DFT results

formula  symmetry  system  theory  result
SrV<sub>2</sub>O<sub>6</sub> (strontium metavanadate)  No. 62  (001) facet, O termination above O and VO  DFT (r2SCAN)  outward shift δz of outer O atoms with respect to mid-slab -0.15 Å
PuCo2Si2  I4/mmm  (103) surface, ending in Co over Si  DFT (r2SCAN)  outward shift δz of outer Co atoms with respect to mid-slab -0.24 Å
NbVO<sub>4</sub> (niobium vanadium oxide)  No. 12  (010) facet, NbVO<sub>4</sub> termination above NbVO<sub>4</sub>  r2SCAN+U  outward shift δz of outer V atoms with respect to mid-slab 0.01 Å; outward shift δz of outer Nb atoms with respect to mid-slab -0.08 Å
CaZn2P2  P-3m1  (10-11) surface, ending in Zn over P  DFT (r2SCAN)  outward shift δz of outer Zn atoms with respect to mid-slab -0.50 Å
CoSbS (cobalt antimony sulfide)  No. 198  (110) facet, half a layer of S termination above Co  DFT (r2SCAN)  outward shift δz of outer S atoms with respect to mid-slab -0.22 Å
ThCr2Si2-type LaCo<sub>2</sub>Si<sub>2</sub>  -  (103) facet, Co termination above Si  DFT (r2SCAN)  outward shift δz of outer Co atoms with respect to mid-slab -0.32 Å
Au-Hf-Al compound Au<sub>2</sub>HfAl  No. 225  (110) facet, Au<sub>2</sub>HfAl termination above Au<sub>2</sub>HfAl  DFT (r2SCAN)  outward shift δz of outer Au atoms with respect to mid-slab 0.12 Å; outward shift δz of outer Hf atoms with respect to mid-slab -0.12 Å; outward shift δz of outer Al atoms with respect to mid-slab -0.03 Å
Ta-Ru compound Ta<sub>2</sub>Ru  No. 139  (101) facet, half a layer of Ru termination above Ta  DFT (r2SCAN)  outward shift δz of outer Ru atoms with respect to mid-slab -0.34 Å
CrB-type LaGa  -  (010) facet, La termination above Ga  DFT (r2SCAN)  outward shift δz of outer La atoms with respect to mid-slab -0.07 Å
NaCu(SO<sub>4</sub>)F  No. 15  (110) facet, O termination above Na  DFT (r2SCAN)  outward shift δz of outer O atoms with respect to mid-slab -0.25 Å
Np-Ru compound NpRu<sub>2</sub>  No. 227  (100) facet, half a layer of Np termination above 2 Ru  DFT (r2SCAN)  outward shift δz of outer Np atoms with respect to mid-slab -0.22 Å
K<sub>4</sub>Ti<sub>3</sub>S<sub>14</sub> (potassium titanium sulfide)  No. 15  (10-1) facet, S termination above K  DFT (r2SCAN)  outward shift δz of outer S atoms with respect to mid-slab 0.01 Å
C30H28Co2N6O10  P-1  (100) surface, ending in H (out of CH2) over HO (out of C2H3O), O, H (out of CoHO), CoO (out of CoHO), CH, H, CHNO, CN, CH, C2H2 (out of C2H3O), C, C, CHNO, CH2, CH (out of CH2) and 2 C  r2SCAN+rVV10  outward shift δz of outer H atoms with respect to mid-slab -0.41 Å
LaRu<sub>2</sub>Ge<sub>2</sub> (lanthanum ruthenium germanide)  No. 139  (101) facet, Ge termination above Ru  DFT (r2SCAN)  outward shift δz of outer Ge atoms with respect to mid-slab 0.07 Å
Bi13O20  I23  (110) surface, ending in half a plane of Bi over 3 O  DFT (r2SCAN)  outward shift δz of outer Bi atoms with respect to mid-slab -0.26 Å
FeCr<sub>2</sub>Te<sub>4</sub> (iron chromium telluride)  No. 12  (100) facet, half a layer of Cr termination above 2 Te  DFT (r2SCAN)  outward shift δz of outer Cr atoms with respect to mid-slab -2.81 Å
GdNi<sub>4</sub>P<sub>2</sub> (gadolinium nickel phosphide)  No. 136  (211) facet, Ni termination above NiP  DFT (r2SCAN)  outward shift δz of outer Ni atoms with respect to mid-slab -0.27 Å
Ti3As  P42/n  (110) surface, ending in Ti over Ti, TiAs, As, Ti and 2 Ti  DFT (r2SCAN)  outward shift δz of outer Ti atoms with respect to mid-slab -0.29 Å
BaZnGe  P63/mmc  (10-12) surface, ending in ZnGe over 2 Ba  DFT (r2SCAN)  outward shift δz of outer Zn atoms with respect to mid-slab -0.30 Å; outward shift δz of outer Ge atoms with respect to mid-slab -0.24 Å
U<sub>3</sub>Ni<sub>4</sub>Si<sub>4</sub> (uranium nickel silicide)  No. 71  (011) facet, half a layer of U termination above Ni and Si  DFT (r2SCAN)  outward shift δz of outer U atoms with respect to mid-slab -0.18 Å
Ir2AuZn3  Cmmm  (110) surface, ending in half a plane of Au over Zn  DFT (r2SCAN)  outward shift δz of outer Au atoms with respect to mid-slab -0.10 Å
tilasite (CaMg(AsO<sub>4</sub>)F)  -  (110) facet, O termination above CaAsO  DFT (r2SCAN)  outward shift δz of outer O atoms with respect to mid-slab -0.58 Å
AgVP<sub>2</sub>O<sub>7</sub>  No. 14  (100) facet, O termination above O and P  r2SCAN+U  outward shift δz of outer O atoms with respect to mid-slab -0.06 Å
BiScO3  C2/c  (20-1) surface, ending in half a plane of Sc over Bi  DFT (r2SCAN)  outward shift δz of outer Sc atoms with respect to mid-slab -0.37 Å